{"formula": "nitrogen incorporated in place of oxygen in an amorphous In-Ga-O network (In-to-Ga ratio of 2 to 1)", "case": "O site, originally CN = 4 with r(O–In) = 2.14, 2.16, 2.20, 2.38 Å", "xc": "HSE", "remark": "a learned potential made the glass; not checked against measurements, and a related check on crystals missed; a single hole may be bound too weakly; one site in one model", "charge-state transition level (+/0) under the CBM [eV]": 0.27, "charge-state transition level (0/−) under the CBM [eV]": 0.97, "charge-state transition level (+/0) referenced to the VBM [eV]": 2.19, "charge-state transition level (0/−) referenced to the VBM [eV]": 1.49}
{"formula": "interstitial hydrogen in amorphous indium zinc oxide (In:Zn = 2:1)", "case": "168-atom model no. 1", "xc": "DD-PBE0 + transition-state theory with r2SCAN prefactors", "remark": "a learned potential made the glass; the activation energy is too high, to judge by measurements", "defect diffusivity at 100 °C in charge state +1, as log10(D in cm²/s)": -17.9, "defect diffusivity at 200 °C in charge state +1, as log10(D in cm²/s)": -14.2, "defect diffusivity at 300 °C in charge state +1, as log10(D in cm²/s)": -11.8, "defect diffusivity at 400 °C in charge state +1, as log10(D in cm²/s)": -10.2}
{"formula": "Ru(0001) surface with a 1/4 ML p(2×2) oxygen adlayer in hcp hollow sites", "case": "surface Ru atom (bonded to O and 9 Ru, and to B of the adsorbate; 1.2 Å below the adsorbate-free surface's top heavy atom) beside reacted BH3 (split into BH2 (on O and Ru) and H (on Ru)), surface coverage 0.99 nm⁻²", "xc": "r2SCAN+rVV10", "remark": "other products may be lower", "bond length d(Ru-O) [angstrom]": 2.12, "minimum bond distance r_min(Ru–Ru) [angstrom]": 2.57, "length of the longest ruthenium–ruthenium bond [angstrom]": 2.80, "ruthenium–boron bond distance to the adsorbate [angstrom]": 2.26}
{"formula": "a-SiO2 (4.1 OH/nm²)", "case": "band of the Si-H stretch of SiH3 bonded to O (the lower in wavenumber of 2 such; one mode per cell) at the reacting site before the step O-H* + O-SiH3* → (O)2SiH2* + H2 (earlier: SiH3(NiPr2) binds at O-H and loses NiPr2 as HNiPr2), 1.5 nm² supercell", "xc": "GGA-PBEsol", "remark": "one small patch, and a learned potential made the glass", "average length of the stretching bonds [angstrom]": 1.501}
{"formula": "hexafluorobutadiene adsorbed on fluorinated monoclinic HfO2(-111), with 18.3 F per nm²", "case": "coverage 0.76 per nm², intact", "xc": "rev-vdW-DF2//r2SCAN+rVV10", "remark": "not checked against measurements; the surface is metastable, as it has a lower form", "E_slab+ads − E_slab − E_ads,free [eV]": -0.40}
{"formula": "gas-phase DI channel e⁻ + RhH(CO)3 → 2e⁻ + Rh(CO)3⁺ + H", "xc": "PBE0-D3(BJ)//ωB97X-D3(BJ)", "remark": "not checked against measurements", "0 K thermochemical limit for the reaction [eV]": 10.43}
{"formula": "tetragonal ZrNi2Si2", "sg": "I4/mmm, no. 139", "case": "J ∥ [1-10] on (111), single crystal, Fuchs-Sondheimer-type diffuse surfaces with p = 0", "xc": "r2SCAN + a Boltzmann size-effect model", "remark": "not checked against measurements; its bulk resistivity comes from a calculation that missed its lab check", "line resistivity at 295 K (5 nm CD, aspect ratio 1) [μΩ-cm]": 35.2, "line resistivity at 295 K (10 nm CD, aspect ratio 1) [μΩ-cm]": 26.1, "line resistivity at 295 K (20 nm CD, aspect ratio 1) [μΩ-cm]": 21.0}
{"formula": "gaseous PMe2(NEtMe)", "xc": "PBE0-D3(BJ)", "P-C bond length (central atom to ligand) [angstrom]": 1.835, "P-N bond length (central atom to ligand) [angstrom]": 1.701, "IAO net atomic charge on the central phosphorus atom [e]": 0.70, "q(P) of the central atom from Bader analysis [e]": 1.77}
{"formula": "rhombohedral IGZO (ZnInGaO4)", "sg": "R3m, no. 160", "case": "Ta replacing Zn, ordered host, defect in charge state +3", "xc": "r²SCAN", "on-site IFC of Ta (softest axis) [eV/Å²]": 38.0, "on-site force constant of Ta along the intermediate principal axis [eV/Å²]": 47.8, "on-site IFC of Ta (stiffest axis) [eV/Å²]": 47.8}
{"formula": "reaction AlH(CH3)2* → AlH(CH3)* + CH3* on Al-terminated θ-CuAl2(001) precovered with 15.7 Al per nm²", "case": "1.46 nm² surface supercell", "xc": "harmonic transition-state theory on r2SCAN+rVV10//rev-vdW-DF2", "remark": "the same calculation in rev-vdW-DF2 missed its lab check on clean surfaces' barriers", "decadic logarithm of the forward rate coefficient in s⁻¹ at 200 °C": 8.5, "decadic logarithm of the forward rate coefficient in s⁻¹ at 300 °C": 9.1, "decadic logarithm of the forward rate coefficient in s⁻¹ at 400 °C": 9.5, "300 °C reverse rate constant per site at unit coverages, log10(k/s⁻¹)": 7.1, "log10 of the reactive sticking probability at 300 °C": 0.0}
{"formula": "isolated system of one neutral hydrogen atom and one neutral silver atom", "case": "lowest-energy spin-unrestricted solution found", "xc": "scalar-relativistic r2SCAN", "excess of α over β electrons at an interatomic distance of 0.05 Å": 0.00, "excess of α over β electrons at an interatomic distance of 0.07 Å": 0.00, "excess of α over β electrons at an interatomic distance of 0.1 Å": 0.00, "excess of α over β electrons at an interatomic distance of 0.125 Å": 0.00, "excess of α over β electrons at an interatomic distance of 0.15 Å": 0.00, "excess of α over β electrons at an interatomic distance of 0.2 Å": 0.00}
{"formula": "gallium(III) phosphide (GaP)", "case": "C replacing Ga, defect charge +1, concentration 1e20 cm⁻³, carrier-phonon scattering not included", "xc": "HSE06 (partly with r2SCAN force constants) + T-matrix and Boltzmann transport", "remark": "the same calculation in r2SCAN missed its lab check on dopants that give free carriers", "lattice thermal conductivity κ_L at 300 K in the mass-only approximation for defect scattering [W/mK]": 75.9}
{"formula": "bcc Mo(110) / about 7 Å of melt-quenched MoO2 / fcc Rh(111) junction", "case": "the lowest in energy of 3 small samples, listed from the bottom up, matched at 14:15 surface cells, strained by up to 1.7%, each crystal's close-packed rows turned from the last one's by 11°", "xc": "r²SCAN", "remark": "this method missed its lab check; a learned potential made the glass", "minimum rigid work of separation over all cuts [J/m²]": 1.64, "work of separation after relaxation at the weakest rigid cleavage plane [J/m²]": 0.82, "unrelaxed separation work between the underlying Mo and the MoO2 [J/m²]": 9.70, "rigid W_sep between the MoO2 and the upper Rh [J/m²]": 5.63}
{"formula": "gas-phase dissociation P(OMe)2⁺ → P(OMe)⁺ + OCH3", "xc": "ωB97M-V//ωB97X-D3(BJ)", "remark": "not checked against measurements", "ΔE of dissociation at 0 K [eV]": 5.06}
{"formula": "cyclo[C(CH2CH3)(O)CHCHCHCH] adsorbed on Mo(110)", "xc": "rev-vdW-DF2", "remark": "this method missed its lab check", "E_form (ref. CH4(g), H2O(g), H2(g)) [eV]": 4.25}
{"formula": "interstitial chlorine in amorphous indium gallium oxide (In:Ga = 1:2)", "case": "three-coordinate chloride site when q = -1, r(Ga–Cl) = 2.50 Å, r(In–Cl) = 2.85 and 2.87 Å, E_C − E_F = 0, ½Cl2 reference state", "xc": "r²SCAN", "remark": "a learned potential made the glass; not checked against measurements; one site in one model", "charged-state formation energy (q = -1) [eV]": -0.46}
{"formula": "H at the Ir(111)/TiN(111) coincidence interface with N-terminated TiN", "case": "areal solute density 1/1.02 nm⁻², commensurate 16:13 surface cells, θ = 13.9°, ε(TiN) = 0.8%, 0.8%", "xc": "GGA-PBEsol", "remark": "the same calculation in r2SCAN missed its lab check; an idealized interface, with no sites tried inside the TiN", "effect of solute on work of separation, per solute atom, Rice-Wang (positive = cohesion-enhancing, negative = embrittling), Ir-side fracture surface carrying the solute [eV]": -0.64}
{"formula": "reaction H2O + Ga(OH)2(NHGa(OH)2(H2O))(H2O) → Ga(OH)2(NH2)(H2O) + Ga(OH)3(H2O) in water", "case": "solutes in molecular (undissociated) form, 1 M in pure water, implicit solvation only", "xc": "ωB97M-V/SMD//B3LYP-D4", "remark": "checked against only a few measurements", "free energy of reaction ΔG_r (T = 25 °C) [kJ mol⁻¹]": -13.1, "electronic reaction energy [kJ mol⁻¹]": 18.6}
{"formula": "van der Waals stack of 5 WSe2 monolayers in AbA-BcB-AbA-BaB-AcA registry", "case": "site letters run upward through the stack, cations lowercase and anions uppercase", "xc": "LDA", "remark": "not checked against measurements", "fixed lattice constant (a = a_monolayer) [angstrom]": 3.252, "electrostatic potential step Δφ across the slab (vacuum above minus below) [mV]": -67.5, "out-of-plane 2D polarization (positive upward) [pC/m]": -0.598}
{"formula": "gaseous SiF2(NH2)⁻", "case": "singlet, anion of: amidodifluorosilicon", "xc": "ωB97X-D3(BJ)", "Si Hirshfeld charge [e]": -0.09, "min. signed Hirshfeld charge on one F atom [e]": -0.32, "most positive F net atomic charge by Hirshfeld partitioning [e]": -0.31, "Hirshfeld charge on the NH2 ligand [e]": -0.28}
{"formula": "gas-phase reaction CH2CHCHCCCH2 → CH2CHCCCCH + H2", "xc": "ωB97M(2)//PBE0-D3(BJ)", "remark": "not checked against measurements", "enthalpy change for the reaction at 298 K [kJ mol⁻¹]": 135.1}
{"formula": "gas-phase dissociative ionization e⁻ + InHMe → InH + CH3⁺ + 2 e⁻", "xc": "ωB97M-V//ωB97X-D3(BJ)", "remark": "not checked against measurements", "0 K thermochemical limit for the reaction [eV]": 10.88}
{"formula": "non-crystalline Si3N4", "case": "one Ne atom, in the ring of 5 Si and 5 N forming one cell's limiting constriction, whose centre lies 2.01 Å from the nearest atom of the undistorted network, shortest contact 2.23 Å for Ne···N", "xc": "transition-state theory on r2SCAN+rVV10", "remark": "not checked against measurements; a learned potential made the glass; uncertain by an order of magnitude or more; a real film may be far more permeable", "log10 of that cell's dilute-gas permeability in mol/(m s Pa) at 25 °C": -63.0, "log10 of that cell's dilute-gas permeability in mol/(m s Pa) at 200 °C": -45.0, "log10 of that cell's dilute-gas permeability in mol/(m s Pa) at 400 °C": -35.8, "log10 of that cell's dilute-gas permeability in mol/(m s Pa) at 900 °C": -26.6}
{"formula": "electron-induced dipolar dissociation of gaseous MoCl3I into I⁻ and MoCl3⁺", "xc": "PBE0-D3(BJ)//ωB97X-D3(BJ)", "remark": "not checked against measurements", "0 K thermochemical limit for the reaction [eV]": 8.20}